First-principles data

## anatase TiO2 with 1 Gd for Ti and 1 interstitial H in 16 formula units, lowest arrangement found, stress-free, space group P1, the ideal anatase cell's axes a ≤ b
DFT-LDA results
remark: not checked against measurements
lattice parameter a: 3.758 Å
b lattice parameter: 3.758 Å
cell length c: 9.690 Å
formula unit volume V$_{fu}$: 34.21 Å3
maximum deviation of the cell angles from 90°: 0.4 deg

## planar-constrained hexagonal h-AlN with 16.7% of the cations replaced by Ca and 16.7% by Zr, clamped to the wurtzite phase's (0001) plane at +1% biaxial strain, one quasi-random Al32Ca8Zr8N48 cell
GGA-PBEsol results
remark: not checked against measurements
lattice parameter a: 3.343 Å
c-axis length: 4.585 Å

## Pca2₁ Hf$_{0.5}$Zr$_{0.5}$O$_2$ with 6.25% Tm on cation sites, compensated by vacancies on 1.56% of O sites, stress-free, one quasi-random Hf15Zr15Tm2O63 cell
DFT-LDA results
remark: not checked against measurements
lattice parameter a: 5.204 Å
unit-cell parameter b: 5.010 Å
c-axis length: 5.039 Å

## (Ga, Gd)-codoped AlN in the rocksalt structure (8.33% and 8.33% of cation sites, respectively), stress-free, one quasi-random Al40Ga4Gd4N48 cell
r²SCAN+rVV10 results
remark: not checked against measurements
lattice parameter a: 4.163 Å

## Ba-site co-substituted BaTiO$_3$ perovskite (1 La + 1 Na, 8-f.u. cell), lowest arrangement found, stress-free, space group Cm, pseudocubic axes a ≤ b ≤ c
GGA-PBEsol results
remark: not checked against measurements
lattice parameter a: 3.948 Å
b lattice parameter: 3.964 Å
cell length c: 3.964 Å
formula unit volume V$_{fu}$: 62.02 Å3
average bond angle at anions shared by neighboring octahedra: 172.5 deg
maximum deviation of the cell angles from 90°: 0.2 deg

## planar-constrained hexagonal h-GaN with 25% of the cations replaced by Be and 25% by Ge, stress-free, one quasi-random Ga24Be12Ge12N48 cell
r²SCAN+rVV10 results
remark: not checked against measurements
lattice parameter a: 3.157 Å
c-axis length: 4.814 Å

## layered hexagonal (held flat) GaN with Ca on 25% of the cation sites and Nb on 12.5% of the cation sites, stress-free, one quasi-random Ga30Ca12Nb6N48 cell
GGA-PBEsol results
remark: not checked against measurements
lattice parameter a: 3.547 Å
c-axis length: 4.594 Å

## rock salt ZnO with Li on 16.7% of the cation sites and In on 16.7% of the cation sites, stress-free, one quasi-random Zn32Li8In8O48 cell
DFT-LDA results
remark: not checked against measurements
lattice parameter a: 4.263 Å

## silicon carbide (P6$_3$mc, hexagonal), 6H polytype
GGA-PBEsol results
lattice parameter a: 3.081 Å
unit cell dimension c: 15.115 Å

## Pca2₁ Hf$_{0.5}$Zr$_{0.5}$O$_2$ with Sc on 9.38% and V on 9.38% of the cation sites, stress-free, one quasi-random Hf13Zr13Sc3V3O64 cell
r²SCAN results
remark: not checked against measurements
lattice parameter a: 5.299 Å
unit-cell parameter b: 5.017 Å
c-axis length: 5.066 Å

## zinc-blende GaN doped with 18.8% Ca on the cation sublattice and compensated by 6.25% vacancies on the N sublattice, stress-free, one quasi-random Ga39Ca9N45 cell
GGA-PBEsol results
remark: not checked against measurements
lattice parameter a: 4.622 Å

## In-doped layered hexagonal Zn$_{0.67}$Mg$_{0.33}$O with charge-compensating cation vacancies (In on 12.5%, vacancies on 6.25% of cation sites), layers held flat, stress-free, one quasi-random Zn23Mg16In6O48 cell
r²SCAN+rVV10 results
remark: not checked against measurements
lattice parameter a: 3.489 Å
c-axis length: 4.374 Å

## a (100) superlattice of anatase TiO2 and HfO2, 3 and 1 cation planes in turn, stress-free, space group P21/m, the ideal anatase cell's axes
GGA-PBEsol results
remark: not checked against measurements
lattice parameter a: 3.807 Å
b lattice parameter: 3.834 Å
cell length c: 9.857 Å
formula unit volume V$_{fu}$: 35.96 Å3
maximum deviation of the cell angles from 90°: 0.6 deg

## Mg-substituted wurtzite ZnS (25% cation-site substitution), stress-free, one quasi-random Zn36Mg12S48 cell
r²SCAN results
remark: not checked against measurements
lattice parameter a: 3.861 Å
c-axis length: 6.306 Å

## (Mg, Mo)-codoped AlN in the rocksalt structure (6.25% and 2.08% of cation sites, respectively), stress-free, one quasi-random Al44Mg3MoN48 cell
DFT-LDA results
remark: not checked against measurements
lattice parameter a: 4.035 Å

## Al$_{0.67}$Sc$_{0.33}$N with 16.7% cation-site Y doping in the layered-hexagonal (h-BN-type) phase, layers held planar, clamped to the wurtzite phase's (0001) plane at 0% biaxial strain, one quasi-random Al24Sc16Y8N48 cell
r²SCAN results
remark: not checked against measurements
lattice parameter a: 3.404 Å
c-axis length: 4.668 Å

## layered hexagonal (held flat) AlN with C on 4.17% of the anion sites and O on 4.17% of the anion sites, stress-free, Al48C2N44O2 cell
DFT-LDA results
remark: not checked against measurements
lattice parameter a: 3.279 Å
c-axis length: 4.124 Å

## rutile TiO$_2$ with 2 Ti replaced by La and 1 by W in a supercell of 16 formula units, lowest arrangement found, stress-free, space group P1, the ideal rutile cell's axes a ≤ b
GGA-PBEsol results
remark: not checked against measurements; the rutile cell is partly reconstructed; the rutile cell can't hold a distortion that may lower it
lattice parameter a: 4.761 Å
b lattice parameter: 4.763 Å
cell length c: 3.105 Å
formula unit volume V$_{fu}$: 34.95 Å3
maximum deviation of the cell angles from 90°: 5.2 deg

## rock salt ZnO with Li on 25% of the cation sites and Ga on 25% of the cation sites, stress-free, one quasi-random Zn24Li12Ga12O48 cell
GGA-PBEsol results
remark: not checked against measurements
lattice parameter a: 4.209 Å

## rock-salt MgO with 4 Ga for Mg and 2 Mg vacancies per 16 formula units, lowest arrangement found, stress-free, space group C2/m, pseudocubic axes a ≤ b ≤ c
r²SCAN+rVV10 results
remark: not checked against measurements
lattice parameter a: 4.168 Å
b lattice parameter: 4.178 Å
cell length c: 4.193 Å
formula unit volume V$_{fu}$: 18.25 Å3
maximum deviation of the cell angles from 90°: 0.1 deg

## W-substituted SrHfO$_3$ perovskite (1 W replacing Hf, 1 Sr vacancy, 8-f.u. cell), lowest arrangement found, stress-free, space group P1, pseudocubic axes a ≤ b ≤ c
r²SCAN+rVV10 results
remark: not checked against measurements
lattice parameter a: 4.044 Å
b lattice parameter: 4.052 Å
cell length c: 4.066 Å
formula unit volume V$_{fu}$: 66.63 Å3
average bond angle at anions shared by neighboring octahedra: 160.7 deg
maximum deviation of the cell angles from 90°: 0.2 deg

## rock salt Zn0.67Mg0.33O with Sc on 4.17% of the cation sites and compensating vacancies on 2.08% of the cation sites, stress-free, one quasi-random Zn29Mg16Sc2O48 cell
r²SCAN+rVV10 results
remark: not checked against measurements
lattice parameter a: 4.243 Å

## planar-constrained hexagonal h-AlN with 16.7% of the cations replaced by Mg and 16.7% by Ti, clamped to the wurtzite phase's (0001) plane at +3% biaxial strain, one quasi-random Al32Mg8Ti8N48 cell
DFT-LDA results
remark: not checked against measurements
lattice parameter a: 3.263 Å
c-axis length: 4.231 Å

## rutile-type TiO$_2$ with 2 substitutional Sc on the Ti sublattice and 1 vacancy on the O sublattice per 8-formula-unit cell, lowest arrangement found, (101) film clamped to the lattice of MoO2, space group P1, the ideal rutile cell's axes
DFT-LDA results
remark: not checked against measurements; the film keeps a shear from its dopants' order
lattice parameter a: 4.581 Å
b lattice parameter: 4.817 Å
cell length c: 2.997 Å

## nonpolar layered hexagonal Al$_{0.67}$Sc$_{0.33}$N with its layers held flat and titanium substituting for 8.33% of the cations and carbon for 8.33% of the anions, stress-free, one quasi-random Al28Sc16Ti4C4N44 cell
DFT-LDA results
remark: not checked against measurements
lattice parameter a: 3.429 Å
c-axis length: 4.258 Å

## B3-type GaN with cation-site occupancies of 16.7% Be and 16.7% Ge, stress-free, one quasi-random Ga32Be8Ge8N48 cell
DFT-LDA results
remark: not checked against measurements
lattice parameter a: 4.365 Å

## B3-type GaN with cation-site occupancies of 2.08% Li and 4.17% Ti, stress-free, one quasi-random Ga45Ti2LiN48 cell
GGA-PBEsol results
remark: not checked against measurements
lattice parameter a: 4.503 Å

## Lu-substituted wurtzite GaN (33.3% cation-site substitution), (0001) film at +2% biaxial strain, one quasi-random Ga32Lu16N48 cell
GGA-PBEsol results
remark: not checked against measurements
lattice parameter a: 3.426 Å
c-axis length: 5.149 Å

## (Be, Ge)-codoped w-GaN with Be on 12.5% and Ge on 12.5% of cation sites, stress-free, one quasi-random Ga36Be6Ge6N48 cell
r²SCAN+rVV10 results
remark: not checked against measurements
lattice parameter a: 3.129 Å
c-axis length: 5.096 Å